Task: estimate the revPBE result for VTi3Si2Ge2 (Pm, #6) (in the HfTi3Si2Ge2 lattice).
Answer: N(E) within ~0.2 eV of EF 0.583 states/eV per atom

Task: estimate the PBEsol+D3(BJ) result for AgCu2Sn (R-3m, #166) (pressurized to 4.5 GPa).
Answer: N(E) within ~0.2 eV of EF 0.226 states/eV per atom

Task: estimate the r2SCAN result for WTaAg2 (Imm2, #44) (pressurized to 3 GPa).
Answer: N(E) within ~0.2 eV of EF 0.787 states/eV per atom and mean magnitude of the group velocity on the Fermi surface 3.103 10⁵ m/s

Q: What does PBEsol give for La2MnFeO6 (Fm-3m, #225)?
A: The N(E) within ~0.2 eV of EF is 0.258 states/eV per atom, the spin polarization around the Fermi energy is -98.40 % and the maximum atom-resolved spin moment is 3.403 μ_B.

Task: estimate the LDA result for NbPtSe2Te2 (P2/m, #10) (pressurized to 0.5 GPa).
Answer: N(E) within ~0.2 eV of EF 0.737 states/eV per atom

Q: What does AM05 give for B2 SiRu (biaxial ε∥ = +1.6%, (001) plane)?
A: The N(E) within ~0.2 eV of EF is 0.121 states/eV per atom, the E_strained − E_unstrained is 11.14 meV atom⁻¹ and the average in-plane stress (tensile positive) is 8.912 GPa.

Q: What does PBEsol give for Pb2Si3 (Cm, #8) (in the Sn2Si3 lattice) (remark: doubtful)?
A: The N(E) within ~0.2 eV of EF is 0.074 states/eV per atom.

Task: estimate the PBEsol result for BaSrRuO4 (I4mm, #107) (biaxial ε∥ = +2%, (001) plane).
Answer: N(E) within ~0.2 eV of EF 0.623 states/eV per atom, E_strained − E_unstrained 10.20 meV atom⁻¹ and average in-plane stress (tensile positive) 5.531 GPa

Q: What does PBE+D3(BJ) give for CuSnO2 (P4mm, #99) (+4.5% strain applied along the [001] axis)?
A: The N(E) within ~0.2 eV of EF is 0.428 states/eV per atom, the mean magnitude of the group velocity on the Fermi surface is 3.282 10⁵ m/s and the σ (uniaxial, tension positive) is 0.410 GPa.

Task: estimate the r2SCAN result for AuAg2In (P-6m2, #187).
Answer: N(E) within ~0.2 eV of EF 0.249 states/eV per atom

Task: estimate the PBEsol result for rutile MoO2 (P42/mnm, #136).
Answer: N(E) within ~0.2 eV of EF 0.521 states/eV per atom, spin polarization around the Fermi energy 32.36 % and maximum atom-resolved spin moment 1.033 μ_B

Q: What does PBEsol give for Nb3Sb (Pm-3n, #223) (remark: doubtful)?
A: The N(E) within ~0.2 eV of EF is 0.488 states/eV per atom.

Q: What does PBE give for HfWN2 (P4/mmm)?
A: The N(E) within ~0.2 eV of EF is 0.528 states/eV per atom and the mean magnitude of the group velocity on the Fermi surface is 5.877 10⁵ m/s.

Task: estimate the r2SCAN+rVV10 result for Ru3NiSi4 (Pm, #6).
Answer: N(E) within ~0.2 eV of EF 0.404 states/eV per atom

Q: What does r2SCAN give for ScSbSeTe2 (Imm2, #44)?
A: The N(E) within ~0.2 eV of EF is 0.636 states/eV per atom.

Task: estimate the r2SCAN result for InNaO (P4/mmm).
Answer: N(E) within ~0.2 eV of EF 0.204 states/eV per atom and mean magnitude of the group velocity on the Fermi surface 5.845 10⁵ m/s

Q: What does r2SCAN+rVV10 give for 3R-TaS2 (pressurized to 2 GPa)?
A: The N(E) within ~0.2 eV of EF is 0.730 states/eV per atom and the mean magnitude of the group velocity on the Fermi surface is 2.774 10⁵ m/s.

Task: estimate the PBE result for Mo3Fe3GaGe (Pm) (on the lattice of Mo3Fe3SnGe).
Answer: N(E) within ~0.2 eV of EF 0.665 states/eV per atom, spin polarization around the Fermi energy -2.04 % and maximum atom-resolved spin moment 2.326 μ_B

Task: estimate the PBE+D3(BJ) result for MoReS3Se (P3m1, #156).
Answer: N(E) within ~0.2 eV of EF 0.515 states/eV per atom, spin polarization around the Fermi energy 15.06 % and maximum atom-resolved spin moment 0.379 μ_B

Task: estimate the WC result for PdAuSn8 (C222, #21) (biaxial ε∥ = -1.5%, (001) plane) (remark: doubtful).
Answer: N(E) within ~0.2 eV of EF 0.427 states/eV per atom

Task: estimate the PBE result for Ti3TaSi3Ge (Pm, #6).
Answer: N(E) within ~0.2 eV of EF 0.557 states/eV per atom

Q: What does LDA give for La2CoSnO6 (Fm-3m, #225) (pressurized to 10 GPa)?
A: The N(E) within ~0.2 eV of EF is 0.163 states/eV per atom and the maximum atom-resolved spin moment is 0.000 μ_B.

Q: What does PBEsol+SOC give for Ag6ZnSn (Pmm2) (at 2.5 GPa)?
A: The N(E) within ~0.2 eV of EF is 0.328 states/eV per atom.

Q: What does r2SCAN give for rocksalt HfC?
A: The N(E) within ~0.2 eV of EF is 0.117 states/eV per atom.

Q: What does AM05 give for Ag2Cu3NiSn2 (R3m) (at 4.5 GPa)?
A: The N(E) within ~0.2 eV of EF is 0.333 states/eV per atom.

Q: What does PBEsol give for SnSi3C2Ge2 (Cm) (+1% biaxial strain in the (010) plane)?
A: The N(E) within ~0.2 eV of EF is 0.258 states/eV per atom.

Q: What does r2SCAN+rVV10 give for Y2GaSbN4 (P3m1) (at 3 GPa)?
A: The N(E) within ~0.2 eV of EF is 0.107 states/eV per atom.

Q: What does WC give for Ta3Ti2C5 (C2/m, #12)?
A: The N(E) within ~0.2 eV of EF is 0.302 states/eV per atom.

Q: What does PBEsol give for a 2D sheet of Fe2STe?
A: The N(E) within ~0.2 eV of EF is 0.712 states/eV per atom.

Q: What does PBE give for PdSe (Fm-3m)?
A: The N(E) within ~0.2 eV of EF is 0.603 states/eV per atom, the mean magnitude of the group velocity on the Fermi surface is 9.106 10⁵ m/s and the energy per atom referenced to the P42/m structure is 126.2 meV atom⁻¹.

Q: What does PBEsol give for TaSbSe5 (I4mm, #107)?
A: The N(E) within ~0.2 eV of EF is 0.430 states/eV per atom.

Q: What does PBE give for Fe2CoPd2Ni (Amm2, #38) (+3% strain applied along the [010] axis)?
A: The N(E) within ~0.2 eV of EF is 0.841 states/eV per atom, the spin polarization around the Fermi energy is -67.74 %, the maximum atom-resolved spin moment is 2.965 μ_B, the E_strained − E_unstrained is 4.242 meV atom⁻¹ and the σ (uniaxial, tension positive) is 3.630 GPa.